Calculated properties

wurtzite GaN (space group P63mc), In on Ga's site next to a vacancy of N, charge +2, spin 1/2, about Cs symmetry, nucleus: Ga with 4 N at 1.92 to 1.99 Å, 6.33 Å from the atom with the most spin, mean of 2 alike by hybrid DFT (HSE06) (remark: rough, as it's sensitive to the k-mesh; the isotropic part lacks core polarization) => isotropic ⁶⁹Ga hyperfine coupling a 14.8 MHz, axial ⁶⁹Ga hyperfine coupling b (A∥ = a + 2b) 0.96 MHz